Formula & Space group & Functional & Average Bader charge of W [e] & Average Bader charge of Fe [e] \\
\hline
W8Fe & I4/mmm & r²SCAN & 0.00 & 0.01 \\